{"formula": "Ni5IrZn4", "sg": "P4/mmm", "xc": "DFT (r2SCAN)", "Ni 3d electron count per atom (filled states)": 9.0, "occupied Ni 3d band center relative to the Fermi level [eV]": -1.88, "Ir 5d electron count per atom (filled states)": 8.0, "occupied Ir 5d band center relative to the Fermi level [eV]": -3.63, "Zn 3d electron count per atom (filled states)": 10, "occupied Zn 3d band center relative to the Fermi level [eV]": -7.47}
{"formula": "yavapaiite-type BaMo(PO₄)₂", "xc": "r²SCAN+U", "O 2p electron count per atom (filled states)": 5.0, "oxygen 2p band centre (filled states only, valence band top at zero) [eV]": -3.91}
{"formula": "C₇H₁₀N₆O₈", "sg": "C2/c", "xc": "r²SCAN+rVV10", "C 2p electron count per atom (filled states)": 1.8, "carbon 2p band centre (filled states only, valence band top at zero) [eV]": -6.41, "H 1s electron count per atom (filled states)": 0.5, "hydrogen 1s band centre (filled states only, valence band top at zero) [eV]": -7.70, "O 2p electron count per atom (filled states)": 4.7, "oxygen 2p band centre (filled states only, valence band top at zero) [eV]": -3.40}
{"formula": "LiY₂Te₃", "sg": "Immm", "xc": "r²SCAN+rVV10", "Y 4d electron count per atom (filled states)": 2.1, "Te 5s electron count per atom (filled states)": 1.7, "occupied Te 5s band center relative to the Fermi level [eV]": -12.35, "Te 5p electron count per atom (filled states)": 4.7, "occupied Te 5p band center relative to the Fermi level [eV]": -3.97}
{"formula": "BiRuTe", "sg": "P2₁/c", "xc": "DFT (r2SCAN)", "Bi 6s electron count per atom (filled states)": 1.8, "bismuth 6s band centre (filled states only, valence band top at zero) [eV]": -10.85, "Bi 6p electron count per atom (filled states)": 3.1, "bismuth 6p band centre (filled states only, valence band top at zero) [eV]": -2.81, "Ru 4d electron count per atom (filled states)": 7.5, "ruthenium 4d band centre (filled states only, valence band top at zero) [eV]": -2.12}
{"formula": "Y2Pt4AgGa3", "sg": "P-4m2", "xc": "DFT (r2SCAN)", "Ga 4s electron count per atom (filled states)": 1.2, "occupied Ga 4s band center relative to the Fermi level [eV]": -7.10, "Ga 4p electron count per atom (filled states)": 2.3, "occupied Ga 4p band center relative to the Fermi level [eV]": -3.65}
{"formula": "CoWO₃F₂", "sg": "Cmcm", "xc": "r²SCAN+U", "Co 3d electron count per atom (filled states)": 7.1, "cobalt 3d band centre (filled states only, valence band top at zero) [eV]": -2.44, "W 5d electron count per atom (filled states)": 3.0, "tungsten 5d band centre (filled states only, valence band top at zero) [eV]": -4.78, "O 2p electron count per atom (filled states)": 4.8, "oxygen 2p band centre (filled states only, valence band top at zero) [eV]": -3.14}
{"formula": "ZnGaAl", "sg": "Amm2", "xc": "DFT (r2SCAN)", "Zn 3d electron count per atom (filled states)": 9.9, "occupied Zn 3d band center relative to the Fermi level [eV]": -7.89, "Ga 4s electron count per atom (filled states)": 1.3, "occupied Ga 4s band center relative to the Fermi level [eV]": -5.89, "Ga 4p electron count per atom (filled states)": 2.3, "occupied Ga 4p band center relative to the Fermi level [eV]": -4.14}
{"formula": "Sr₄Bi₂O", "sg": "I4/mmm", "xc": "r²SCAN+rVV10", "Bi 6s electron count per atom (filled states)": 1.8, "bismuth 6s band centre (filled states only, valence band top at zero) [eV]": -9.78, "Bi 6p electron count per atom (filled states)": 4.9, "bismuth 6p band centre (filled states only, valence band top at zero) [eV]": -1.22, "O 2p electron count per atom (filled states)": 5.4, "oxygen 2p band centre (filled states only, valence band top at zero) [eV]": -3.26}
{"formula": "Gd2Zn(SO4)2(TeO3)2", "sg": "P-1", "xc": "DFT (r2SCAN)", "Te 5s electron count per atom (filled states)": 1.3, "tellurium 5s band centre (filled states only, valence band top at zero) [eV]": -7.78, "Te 5p electron count per atom (filled states)": 1.9, "tellurium 5p band centre (filled states only, valence band top at zero) [eV]": -3.85, "S 3p electron count per atom (filled states)": 1.2, "sulfur 3p band centre (filled states only, valence band top at zero) [eV]": -6.55}
{"formula": "Na₂SnS₃·7H₂O", "sg": "P-1", "xc": "r²SCAN+rVV10", "H 1s electron count per atom (filled states)": 0.4, "hydrogen 1s band centre (filled states only, valence band top at zero) [eV]": -7.23, "S 3p electron count per atom (filled states)": 4.8, "sulfur 3p band centre (filled states only, valence band top at zero) [eV]": -1.13}
{"formula": "Ca₄Zn₂Ga", "sg": "R-3m", "xc": "DFT (r2SCAN)", "Zn 3d electron count per atom (filled states)": 10, "occupied Zn 3d band center relative to the Fermi level [eV]": -7.41, "Ga 4s electron count per atom (filled states)": 1.7, "occupied Ga 4s band center relative to the Fermi level [eV]": -5.82, "Ga 4p electron count per atom (filled states)": 3.6, "occupied Ga 4p band center relative to the Fermi level [eV]": -1.43}
{"formula": "Y₅PtIn₄", "sg": "P4/mmm", "xc": "DFT (r2SCAN)", "Y 4d electron count per atom (filled states)": 2.1, "occupied Y 4d band center relative to the Fermi level [eV]": -2.24, "Pt 5d electron count per atom (filled states)": 9.0, "occupied Pt 5d band center relative to the Fermi level [eV]": -3.56, "In 5s electron count per atom (filled states)": 1.2, "occupied In 5s band center relative to the Fermi level [eV]": -5.85}
{"formula": "Sr₂RhNbO₆", "sg": "R-3", "xc": "DFT (r2SCAN)", "Rh 4d electron count per atom (filled states)": 7.2, "rhodium 4d band centre (filled states only, valence band top at zero) [eV]": -2.68, "Nb 4d electron count per atom (filled states)": 2.7, "niobium 4d band centre (filled states only, valence band top at zero) [eV]": -5.12, "O 2p electron count per atom (filled states)": 5.0, "oxygen 2p band centre (filled states only, valence band top at zero) [eV]": -3.78}
{"formula": "CdHf(BO3)2", "sg": "R-3", "xc": "DFT (r2SCAN)", "Cd 4d electron count per atom (filled states)": 10, "cadmium 4d band centre (filled states only, valence band top at zero) [eV]": -6.08, "Hf 5d electron count per atom (filled states)": 1.6, "hafnium 5d band centre (filled states only, valence band top at zero) [eV]": -3.83, "B 2p electron count per atom (filled states)": 1.0, "boron 2p band centre (filled states only, valence band top at zero) [eV]": -4.59}
{"formula": "Sc₃Zr₃RhTe₂", "sg": "P-62m", "xc": "DFT (r2SCAN)", "Te 5s electron count per atom (filled states)": 1.6, "occupied Te 5s band center relative to the Fermi level [eV]": -13.11, "Te 5p electron count per atom (filled states)": 4.3, "occupied Te 5p band center relative to the Fermi level [eV]": -5.04}
{"formula": "Ba2LaUO6", "sg": "I4/m", "xc": "r²SCAN+U", "Ba 5p electron count per atom (filled states)": 5.9, "barium 5p band centre (filled states only, valence band top at zero) [eV]": -12.42, "La 5d electron count per atom (filled states)": 1.2, "lanthanum 5d band centre (filled states only, valence band top at zero) [eV]": -3.39, "La 4f electron count per atom (filled states)": 0.3, "lanthanum 4f band centre (filled states only, valence band top at zero) [eV]": -2.42}
{"formula": "Ti2Ga3", "sg": "Fdd2", "xc": "DFT (r2SCAN)", "Ti 3d electron count per atom (filled states)": 3.0, "occupied Ti 3d band center relative to the Fermi level [eV]": -1.39, "Ga 4s electron count per atom (filled states)": 1.1, "occupied Ga 4s band center relative to the Fermi level [eV]": -6.68, "Ga 4p electron count per atom (filled states)": 2.3, "occupied Ga 4p band center relative to the Fermi level [eV]": -3.49}
{"formula": "ScTaCo₂Bi₂", "sg": "Pmn2₁", "xc": "DFT (r2SCAN)", "Bi 6s electron count per atom (filled states)": 1.6, "bismuth 6s band centre (filled states only, valence band top at zero) [eV]": -11.65, "Bi 6p electron count per atom (filled states)": 3.7, "bismuth 6p band centre (filled states only, valence band top at zero) [eV]": -3.55}
{"formula": "C6H18N4O7S2", "sg": "P-1", "xc": "r²SCAN+rVV10", "C 2p electron count per atom (filled states)": 3.1, "carbon 2p band centre (filled states only, valence band top at zero) [eV]": -5.52, "H 1s electron count per atom (filled states)": 0.6, "hydrogen 1s band centre (filled states only, valence band top at zero) [eV]": -5.62, "O 2p electron count per atom (filled states)": 4.6, "oxygen 2p band centre (filled states only, valence band top at zero) [eV]": -3.98}
{"formula": "YAu₄Bi", "sg": "P6/mmm", "xc": "DFT (r2SCAN)", "Bi 6p electron count per atom (filled states)": 3.3, "occupied Bi 6p band center relative to the Fermi level [eV]": -3.40}
{"formula": "Sr2Ag4InAl3", "sg": "P-4m2", "xc": "DFT (r2SCAN)", "Ag 4d electron count per atom (filled states)": 9.8, "occupied Ag 4d band center relative to the Fermi level [eV]": -5.37, "In 5s electron count per atom (filled states)": 1.3, "occupied In 5s band center relative to the Fermi level [eV]": -5.58, "In 5p electron count per atom (filled states)": 2.5, "occupied In 5p band center relative to the Fermi level [eV]": -2.52}
{"formula": "Ba2MnUO6", "sg": "Fm-3m", "xc": "r²SCAN+U", "U 5f electron count per atom (filled states)": 2.5, "uranium 5f band centre (filled states only, valence band top at zero) [eV]": -3.13, "O 2p electron count per atom (filled states)": 4.9, "oxygen 2p band centre (filled states only, valence band top at zero) [eV]": -3.32}
{"formula": "CdIn2TiO6", "sg": "R3", "xc": "DFT (r2SCAN)", "Ti 3d electron count per atom (filled states)": 1.9, "titanium 3d band centre (filled states only, valence band top at zero) [eV]": -2.98, "O 2p electron count per atom (filled states)": 5.0, "oxygen 2p band centre (filled states only, valence band top at zero) [eV]": -2.16}
{"formula": "La5Ir2In2", "sg": "Cmce", "xc": "DFT (r2SCAN)", "In 5s electron count per atom (filled states)": 1.3, "occupied In 5s band center relative to the Fermi level [eV]": -5.22, "In 5p electron count per atom (filled states)": 2.0, "occupied In 5p band center relative to the Fermi level [eV]": -1.16}
{"formula": "SrCoNiSi2", "sg": "I-4m2", "xc": "DFT (r2SCAN)", "Co 3d electron count per atom (filled states)": 8.0, "occupied Co 3d band center relative to the Fermi level [eV]": -2.16, "Ni 3d electron count per atom (filled states)": 8.9, "occupied Ni 3d band center relative to the Fermi level [eV]": -2.55, "Si 3p electron count per atom (filled states)": 3.2, "occupied Si 3p band center relative to the Fermi level [eV]": -3.16}
{"formula": "Hf₇AuC₅", "sg": "Cmcm", "xc": "DFT (r2SCAN)", "Hf 5d electron count per atom (filled states)": 2.9, "Au 5d electron count per atom (filled states)": 9.4, "occupied Au 5d band center relative to the Fermi level [eV]": -5.72, "C 2p electron count per atom (filled states)": 3.4, "occupied C 2p band center relative to the Fermi level [eV]": -3.10}
{"formula": "Ca₃Ag₄Sn₇", "sg": "C2/m", "xc": "DFT (r2SCAN)", "Ag 4d electron count per atom (filled states)": 9.8, "occupied Ag 4d band center relative to the Fermi level [eV]": -5.33, "Sn 5s electron count per atom (filled states)": 1.6, "occupied Sn 5s band center relative to the Fermi level [eV]": -7.32, "Sn 5p electron count per atom (filled states)": 3.1, "occupied Sn 5p band center relative to the Fermi level [eV]": -2.94}
{"formula": "CaPd₁₂Bi₃", "sg": "P4/mmm", "xc": "DFT (r2SCAN)", "Pd 4d electron count per atom (filled states)": 9.4, "occupied Pd 4d band center relative to the Fermi level [eV]": -2.76, "Bi 6s electron count per atom (filled states)": 1.7, "occupied Bi 6s band center relative to the Fermi level [eV]": -11.44, "Bi 6p electron count per atom (filled states)": 2.9, "occupied Bi 6p band center relative to the Fermi level [eV]": -4.75}
{"formula": "Rb6ZrF12", "sg": "R-3", "xc": "DFT (r2SCAN)", "Rb 4p electron count per atom (filled states)": 6.0, "occupied Rb 4p band center relative to the Fermi level [eV]": -7.99, "Zr 4d electron count per atom (filled states)": 1.5, "occupied Zr 4d band center relative to the Fermi level [eV]": -4.05, "F 2p electron count per atom (filled states)": 5.6, "occupied F 2p band center relative to the Fermi level [eV]": -2.37}
{"formula": "La₈Au₂In", "sg": "C2/m", "xc": "DFT (r2SCAN)", "In 5s electron count per atom (filled states)": 1.2, "occupied In 5s band center relative to the Fermi level [eV]": -5.23, "In 5p electron count per atom (filled states)": 2.2, "occupied In 5p band center relative to the Fermi level [eV]": -1.28}
{"formula": "Ti₂VAl", "sg": "P4/mmm", "xc": "DFT (r2SCAN)", "Ti 3d electron count per atom (filled states)": 3.0, "occupied Ti 3d band center relative to the Fermi level [eV]": -1.59, "V 3d electron count per atom (filled states)": 3.9, "occupied V 3d band center relative to the Fermi level [eV]": -1.64, "Al 3p electron count per atom (filled states)": 2.6, "occupied Al 3p band center relative to the Fermi level [eV]": -2.77}